Ta5RhPt4 (P4/mmm) was studied in mBEEF, where its D(E) averaged from about 0.2 eV below to about 0.2 eV above EF equals 0.613 states/eV per atom. Within PBEsol, the (1 1 0) Heusler MnFe2Al surface (film thickness 6.0 Å) (remark: not the ground state) is found to have a D(E) averaged from about 0.2 eV below to about 0.2 eV above EF of 1.564 states/eV per atom, a DOS spin polarization near EF of 10.83 % and a highest spin moment of any atom of 1.709 μ_B. the (1 0 0) Pd3In2As surface (Cmc21) (film thickness 17.4 Å) was studied in r2SCAN (remark: doubtful: the cells may differ in a second way, such as a distortion that only some of them made, so their differences needn't come from the stated change), where its D(E) averaged from about 0.2 eV below to about 0.2 eV above EF equals 0.387 states/eV per atom. the (1 1 0) HfTaW2Si2 surface (Fmm2) (film thickness 6.5 Å) was studied in r2SCAN, where its D(E) averaged from about 0.2 eV below to about 0.2 eV above EF equals 0.594 states/eV per atom.